Calculated properties

transition-state theory on HSE06-D3(BJ)//r2SCAN+rVV10 with a ωB97M-V cluster correction predicts that the etch step (*O)3SiF + HF(g) → (*O)2SiF2 + *OH (HF breaking the Si-O back bond) on amorphous SiO2 with 4.1 F per nm² (at the Si that starts bonded to F at 1.56, O at 1.61, O at 1.62 and O at 1.64 Å, whose 1.64 Å bond breaks, 1.45 nm² cell) (remark: r2SCAN+rVV10 missed its lab check on barriers; one patch of a glass that a learned potential made; one site of one small amorphous model; the surface is metastable, as it has a lower form) has a log base 10 of the number of barrier crossings per second per open site from the gas at 25 °C and 1 Torr of -14.7, a log base 10 of the number of barrier crossings per second per open site from the gas at 250 °C and 1 Torr of -7.4, a log base 10 of the number of barrier crossings per second per open site from the gas at 600 °C and 1 Torr of -3.4, a log10 of the rate constant in s⁻¹ for reaction from the adsorbed state at 25 °C of -8.9 and a log10 of the rate constant in s⁻¹ for reaction from the adsorbed state at 250 °C of -0.2.